First-principles data

At the DD-PBE0 on HSE06 geometries level, the Ge vacancy in zinc-blende Si0.5Ge0.5 (an ordered alloy, charge -1, spin 1/2, about Cs symmetry, nucleus: Ge with 4 Si at 2.40 to 2.42 Å, 6.26 Å from the atom with the most spin) (remark: a lower, rearranged state exists; the state is in doubt; the ground state is unsure) shows a spin density integrated over the atom's Voronoi cell of 0.014 electrons. At the PBE0-D3(BJ)//ωB97X-D3(BJ) level, electron ionization of gaseous Co(CO)2 with neutral loss of Co(CO) to leave CO⁺ and 2 free electrons (remark: not checked against measurements; the double hybrid and the other functionals disagree) shows a 0 K thermochemical threshold energy of 15.80 eV. According to scalar-relativistic r2SCAN, an isolated pair of neutral N and Mg atoms (lowest electronic state found) has an E(HOMO) at a distance of 0.3 Å of -6.88 eV, an E(HOMO) at a distance of 0.35 Å of -6.51 eV, an E(HOMO) at a distance of 0.4 Å of -5.62 eV, an E(HOMO) at a distance of 0.45 Å of -5.48 eV, an E(HOMO) at a distance of 0.5 Å of -5.71 eV and an E(HOMO) at a distance of 0.6 Å of -5.35 eV. According to PBEsol, Au2 Si2 Sr1 (space group I4/mmm) (relaxed using the r2SCAN functional) has a specific Sharvin conductance, (001) plane of 0.584 ×10¹⁵ S/m², a specific Sharvin conductance, (100) plane of 0.511 ×10¹⁵ S/m², a specific Sharvin conductance, (110) plane of 0.493 ×10¹⁵ S/m², a specific Sharvin conductance, (101) plane of 0.519 ×10¹⁵ S/m² and a specific Sharvin conductance, (111) plane of 0.501 ×10¹⁵ S/m². According to r2SCAN, an In atom (bonded to 6 O; 3.50 Å from the defect) (the lower in shift of 2 such) at an O vacancy holding two H (charge +2; as one H on metal and a hydroxyl; the missing O was bonded to 1 In and 2 Ga; nearest metals Ga at 1.7 Å, Ga at 2.2 Å, In at 2.4 Å, In at 3.2 Å and Ga at 3.4 Å) in amorphous indium-gallium oxide (3:1 In:Ga) (remark: not checked against measurements; a learned potential made the glass; includes a lasting rearrangement of the glass; without the cell's charged background, about 0.2 eV higher per unit of positive charge; with the core hole its sign may differ) has an initial-state In 1s core-level shift (CLS) from the mean In binding energy in the defect-free film of 0.06 eV and an initial-state contribution to the In 1s binding energy shift, referenced to the same atom with no defect present of 0.00 eV. According to r2SCAN, B substituting for O in α-Ga2O3 has a shortest B–O bond length, q = +5 of 1.44 Å, a B displacement from the ideal lattice site, charge state +5 of 2.29 Å, a shortest B–O bond length, q = +3 of 1.38 Å, a B displacement from the ideal lattice site, charge state +3 of 2.88 Å, a shortest B–O bond length, q = +1 of 1.51 Å and a B displacement from the ideal lattice site, charge state +1 of 2.45 Å. At the r2SCAN+rVV10 level, the reaction AlH* + F* + SiH4(g) → AlH2* + SiH3F(g) at a top Al atom (originally bonded to 2 O and 2 F) on amorphous Al2O3 (7.2 F nm⁻²) (A = 1.11 nm² per surface cell) (remark: not checked against measurements; a state may be metastable; one patch of a glass that a learned potential made; the surface is metastable, as it has a lower form) shows a ligand-uptake reaction energy of 1.07 eV. According to transition-state theory on ωB97M-V//r2SCAN+rVV10, the reaction MoOCl4 → MoOCl3* + Cl* (opening one of the surface's Si-O bonds) on amorphous SiO2 with 4.1 Si-CH3 per nm² (1.45 nm² cell, gas at 10 Pa) (remark: r2SCAN+rVV10 missed its lab check on sticking probabilities; a higher saddle may lie on the way; may include the release of crowding strain; one patch of a glass that a learned potential made; the slab may have a lower form; with estimated vibrations) has a decadic logarithm of the rate coefficient in s⁻¹ for reaction out of the adsorbed state at 250 °C of -0.2. According to r2SCAN, an O atom (bonded to 2 In and 1 Ga; 3.12 Å from the defect) at an O vacancy (charge 0; the missing O was bonded to 1 In, 1 Ga and 1 Zn; nearest metals In at 1.7 Å, Ga at 1.7 Å, Zn at 2.4 Å, Ga at 3.0 Å and Zn at 3.7 Å) in a-InGaZnO4 at a low density of 4.75 g/cm³ (remark: such values missed their lab check; a learned potential made the glass; the sign means little, as η is near 1) has a ¹⁷O QCC (C_Q) of -4.88 MHz and a quadrupolar asymmetry parameter ηQ of 0.92. At the one-shot HSE06 on r2SCAN+rVV10 orbitals and geometries level, a freestanding HfO2 membrane with (001) faces and 6 cation layers, derived from the polar oIII polymorph (Pca2_1) (polar axis along c, 1×2 supercell (52 Å²) with 2 OH⁻ adsorbed on the positive surface and 2 H⁺ on the negative surface, 1 Mg substituting for Hf and 1 oxygen vacancy, dopants in the outermost cation layer of the positive polar surface) (remark: the same calculation in r2SCAN+rVV10 missed its lab check; the doped film is only metastable with the dopants in the middle) shows a segregation energy from the film's middle (negative if favorable) of -0.513 eV per Mg. At the rev-vdW-DF2 level, the transition state for diffusion of H into the Si-terminated CoSi2(111) surface (the most weakly bound atom of an adsorbed layer of 10.1 H atoms/nm² (5 per cell), with the others left on the surface, between its most stable site up to 2.58 Å deep and that 2.58 to 5.16 Å deep) shows a largest atomic displacement in the host lattice caused by all the cell's hydrogen atoms together of 0.36 Å and a lattice distortion energy of the host per cell, induced by all H atoms together of 1.18 eV. At the transition-state theory on r2SCAN+rVV10 level, the reaction O-H* + HfCl4 → O-HfCl3* + HCl at a full inhibitor layer of (dimethylamino)trimethylsilane (bound by SiMe3(NMe2) + H* → SiC3H9* + C2H7N; 3.0 per nm²), less one molecule per cell, on hydroxylated (-111) surface of monoclinic ZrO2, with 4.5 bridging OH groups per nm² (surface cell area 1.33 nm², p = 10 Pa) (remark: not checked against measurements; with estimated vibrations) shows a log10 of the net rate per site in s⁻¹ at 150 °C, for this reaction in the absence of competing ones of 4.1, a log10 of the net rate per site in s⁻¹ at 250 °C, for this reaction in the absence of competing ones of 4.1 and a log10 of the net rate per site in s⁻¹ at 350 °C, for this reaction in the absence of competing ones of 4.1. According to ωB97M-V//r2SCAN+rVV10, the reaction O-[C6H11]* + Hf(NMe2)4 → O-Hf(NMe2)3* + [C6H11]NMe2 (Hf(NMe2)4 = tetrakis(dimethylamido)hafnium) at a full inhibitor layer of 3-hexyne (bound by hexyne + H* → C6H11*; 2.5 per nm²) on non-crystalline HfO2 with 6.7 surface OH groups per square nanometer (slab cell with a surface area of 1.19 nm²) (remark: not checked against measurements; an unconfirmed saddle; one patch of a glass that a learned potential made) has an apparent activation energy relative to the separated reactants of 0.41 eV and an activation energy from the adsorbed state of 1.27 eV. At the HSE06 on r2SCAN geometries level, an O atom (bonded to 1 In, 1 Ga and 2 Zn at 1.88 to 2.20 Å) in amorphous In-Ga-Zn-O (In:Ga:Zn = 2:3:1) (pristine structure from quench run 2) (remark: such values missed their lab check; a learned potential made the glass) shows a ¹⁷O QCC (C_Q) of -3.88 MHz. At the binary-encounter-Bethe (BEB) theory on Hartree-Fock orbitals with an ωB97M-V threshold level, gaseous HfCl2I (name: dichloroiodohafnium) (remark: not checked against measurements; Hartree-Fock's electronic state may differ from DFT's) shows a ⟨σ_ion v⟩ for Maxwellian electrons at kT_e = 2 eV of 5.9e-16 m³/s, a ⟨σ_ion v⟩ for Maxwellian electrons at kT_e = 3 eV of 4.3e-15 m³/s, a ⟨σ_ion v⟩ for Maxwellian electrons at kT_e = 5 eV of 2.6e-14 m³/s and a ⟨σ_ion v⟩ for Maxwellian electrons at kT_e = 10 eV of 1.2e-13 m³/s. According to RPBE on rescaled rev-vdW-DF2 geometries, Pt in place of one Si atom in the top plane of the Ni/Si-terminated NiSi(010) surface (axes b < a < c) (remark: the same calculation in rev-vdW-DF2 missed its lab check on pure metals) has a substitution energy E_sub (Pt on the Si site, elemental solid reference states) of 0.31 eV and a segregation energy E_seg with respect to the same type of site at a depth of 5.0 Å (negative if this site is favoured) of -1.07 eV. At the transition-state theory on r2SCAN-D4//PBE0-D3(BJ) with Lindemann falloff level, the gas-phase reaction Al(CH3O)I2 → AlHI2 + HCHO (remark: the same calculation in ωB97M-V missed its lab check on main-group rates; the saddle lies below the separated products) shows a log10(k/s⁻¹) at 300 °C and 100 Pa N2 of -3.7. According to PBE0-D3(BJ), the gas-phase reaction Y(OEt)3 → YH(OEt)2 + MeCHO (remark: not checked against measurements) has a molar enthalpy of reaction, Δ_rH_m, at 298 K of 246.0 kJ/mol and a reaction entropy at a temperature of 298 K and a pressure of 1 bar of 169 J/(mol K). According to TASK, an O vacancy with added NH near the interface of amorphous HfO2 on amorphous InGa3Zn2O8 (0.7 Å into the amorphous InGa3Zn2O8 from interface 1) (remark: one site in one model; a metastable level in HSE06; the glass itself may hold the carrier; the passivant doesn't stay bonded at the defect; includes a wider rearrangement of the stack; the same calculation in HSE06 missed its lab check) has a (+2/+1) charge transition level above the VBM of amorphous InGa3Zn2O8 of 1.99 eV. According to r2SCAN, N1 Ta1 (space group P-6m2) (WC-type phase, hydrostatically compressed to 4 GPa, then stretched along [2-1-10], other stresses kept at their preload values, stress and strain measured from the preloaded state) has a volume change at 15% tensile strain of 8.5 %, a volume change at 17.5% tensile strain of 9.8 %, a volume change at 20% tensile strain of 11.0 %, a volume change at 22.5% tensile strain of 11.8 %, a volume change at 25% tensile strain of 12.2 % and a volume change at 27.5% tensile strain of 12.1 %. At the CCSD(T)//ωB97X-D3(BJ) level, the reaction CFClBrI(g) + e⁻ → CFBrI(g) + Cl⁻(g) (remark: not checked against measurements) shows a 0 K thermochemical threshold energy of -0.40 eV. According to rev-vdW-DF2, an ordered monolayer of the carboxylic acid C11H5F17O2 (R-COOH → RCOO* + ½ H2, R = 1H,1H,2H,2H-perfluorodecyl) on clean Mo(110) single-crystal surface (surface density 2.86 molecules per nm², 1 in each cell) (remark: this kind of calculation missed its lab check; such changes were mostly too negative; a carboxylate has bent over, and binds through its carbon too) has a change in work function after coating (Δφ) of 0.70 eV. At the HISS level, Ge on N's site in wurtzite GaN (space group P63mc) (net spin 1 μB at charge +4 and 2 μB at charge +3, in a metastable form at charge +4) (remark: it has rearranged away from the named sites; one charge is never the lowest (negative U); the same atoms are lower as another defect; the spin is unsure) shows an offset ΔQ of the potential energy curve minima for charge states +4 and +3 of 7.14 amu^½ Å and a largest single-atom relaxation between charge states +4 and +3 of 0.72 Å. According to r2SCAN, H migration by the interstitial mechanism in Pd2Si (space group P-62m) (at the highest saddle for diffusion within the (001) plane, H next to 3 Pd and 2 Si) (remark: rough, from a coarse k-mesh) has an Ω_rel of 3.0 Å^3. At the r2SCAN+rVV10 level, the reaction OH(surface) + 1/2 Cl2(g) → Cl(surface) + 1/2 O2(g) + 1/2 H2(g) on (0001)-oriented 4H-SiC bearing a single OH on every first-layer Si, following ligand exchange of OH for Cl at an areal density of 3.1 × 10¹⁴ cm⁻² (A = 0.98 nm² per surface cell) (remark: this method missed its lab check on metals; on the hexagonally stacked one of this polytype's two terraces; the starting surface has a lower form) shows an avg. reaction energy, zero to current coverage of 1.94 eV. At the PBE0-D3(BJ)/SMD//B3LYP-D4 level, the CH3C(O)OOH + GeH(GeH3)2(SiH3) reaction yielding CH3COOH + GeH(GeH3)(SiH3)(OGeH3) in water (1 M in pure H2O, no dissociation, no explicit solvent waters) (remark: checked against only a few measurements) shows a free energy of reaction ΔGr (T = 25 °C) of -317.5 kJ/mol. According to r2SCAN, a substrate-free layer, 0.35 nm thick, parallel to the (10-10) plane of Si2 V1 (space group P6222) (atomic layers: 5, termination: Si on both faces, as-cut spacing to next Si layer: 0.64 Å) (remark: this method missed its lab check on elements' work functions; magnetic here, unlike the bulk, perhaps spuriously) has a WF of 4.68 eV. According to rev-vdW-DF2, the reaction CH3CHO* + O* → CH2CHO* + OH* on Ru(0001) has a d(C–H) at the transition state for the bond being cleaved of 1.43 Å, a H···O distance in the TS geometry (bond making) of 1.20 Å, a ν‡ (magnitude of the imaginary frequency, fixed slab) of 1098 cm-1, a q_Bader(ads) at the TS of -0.98 e and a ZPE difference between transition state and initial state of -0.12 eV. According to r2SCAN+rVV10, one Hf atom on free-standing monolayer 1H-WS2 with O in place of one S of the upper face (at the transition state for passing through) has a shortest Hf-W distance of 2.54 Å and an energy cost of deforming the sheet of 8.58 eV. At the LC-ωPBE + transition-state theory with a kT/h prefactor level, Si DB with N_2O backbonding near the Si2N2O/Si(001) interface (3.4 Å into the amorphous Si2N2O from interface 2, total charge 0, reaction: Si• + H2 → Si-H + H) (remark: one path at one site in one model; the released atom ends up bonded, not free; an end point may not be fully relaxed; not checked against measurements) shows an order of magnitude, log10(k/s⁻¹), of the forward rate with zero-point vibrational energy correction at 125 °C of 3.7 and an order of magnitude, log10(k/s⁻¹), of the forward rate with zero-point vibrational energy correction at 400 °C of 7.7. According to PBEsol on r2SCAN geometries, one impact of a neutral 35 eV Ar atom on bare MgO(100) surface (incident along the normal, on a line that passes 1.09 Å from O at the top and 1.11 Å from Mg at the top, slab at 0 K, at the moment of the greatest force on the projectile) (remark: not checked against measurements; one trajectory, not a mean) has a potential energy change ΔE_pot from the resting slab and far-off projectile of 13.76 eV. At the LAK on r2SCAN geometries level, an In atom (neighbours O at 2.09, 2.10, 2.15, 2.23 and 2.47 Å; nearest metal Ga at 3.27 Å; 4.6 Å from the defect) at an O vacancy (charge +1; the missing O was bonded to 4 Ga; nearest metals Ga at 1.9 Å, Ga at 2.1 Å, Ga at 2.4 Å, Ga at 2.4 Å and Ga at 3.2 Å) in amorphous indium-gallium oxide (1:5 In:Ga) (remark: not checked against measurements; a learned potential made the glass; the isotropic part lacks core polarization; this form is never the stable one in HSE06) shows a ¹¹⁵In isotropic hyperfine coupling constant of 83.0 MHz, a ¹¹⁵In hyperfine interaction along the principal axis of weakest coupling of 81.0 MHz, a second-strongest principal hyperfine coupling to the indium-115 nucleus of 81.0 MHz and a principal value of A(¹¹⁵In) with the largest magnitude of 88.0 MHz.